Simulation summary

1. LiP₅ (space group Pna2₁): r2SCAN (remark: without LO-TO splitting) highest zone-center phonon 495 cm⁻¹
2. SD-Li₂PO₂N, CB electrons: r2SCAN+SOC Seebeck coefficient at 600 K (doping 1e+18 per cm³) -516 μV/K, Seebeck coefficient at 600 K (doping 1e+19 per cm³) -320 μV/K, Seebeck coefficient at 600 K (doping 1e+20 per cm³) -141 μV/K
3. BiGa2Se4 (space group P4/nnc), at 300 K: r2SCAN+rVV10 frequency below which heat is carried in 100 nm grains (50%) 39 cm-1, frequency below which heat is carried in 100 nm grains (90%) 153 cm-1
4. ordered Ba₀.₅Sr₁.₅Ge (space group Pmc2₁), CB electrons: r2SCAN+SOC (remark: The undoped crystal's own electrons and holes change the coefficient by 10 μV/K or more up to 10¹⁸ per cm³ at 600 K and up to 10¹⁹ at 900 K, and the second set's often at heavier doping and lower temperature too. Those values hang on the gap, and on giving electrons and holes the same relaxation time. r2SCAN usually makes a gap too narrow. HSE06 gives these bands a gap of 0.54 eV) Seebeck coefficient at 900 K (doping 1e+18 per cm³) -159 μV/K, Seebeck coefficient at 900 K (doping 1e+19 per cm³) -231 μV/K, Seebeck coefficient at 900 K (doping 1e+20 per cm³) -146 μV/K, Seebeck coefficient at 900 K (doping 1e+21 per cm³) -84 μV/K
5. LaYO₃ (lanthanum yttrium oxide) (space group Imma): r2SCAN bulk modulus 132 GPa
6. Li₂Fe(SO₄)₂ (space group P2₁/c), calculated at 300 K: r2SCAN+U lattice thermal conductivity 2.3 W/(m K), isotopically pure lattice thermal conductivity 2.3 W/(m K), lattice thermal conductivity in 100 nm grains 2.0 W/(m K), lattice thermal diffusivity 1.0 mm²/s, isochoric heat capacity 2.29 MJ/(m³ K), heat capacity weighted anharmonic linewidth percent of frequency 3.4
7. CaAgSb (space group Pnma): r2SCAN+SOC (remark: The undoped crystal's own electrons and holes change the coefficient by 10 μV/K or more up to 10¹⁸ per cm³ at 300 K, up to 10¹⁹ at 600 K and up to 10¹⁹ at 900 K, and the second set's often at heavier doping and lower temperature too. Those values hang on the gap, and on giving electrons and holes the same relaxation time. r2SCAN usually makes a gap too narrow. HSE06 gives these bands a gap of 0.33 eV) undoped Seebeck coefficient with scattering by density of states (300 K) 210 μV/K, undoped Seebeck coefficient with scattering by density of states (600 K) 132 μV/K, undoped Seebeck coefficient with scattering by density of states (900 K) 100 μV/K
8. Al₂CO (aluminum monoxycarbide) (space group Pna2₁), calculated at 300 K: r2SCAN cubic forces at classical thermal displacements percent of harmonic 13, four phonon percent of heat carrying phonons scattering 6, tunnelling percent of conductivity 2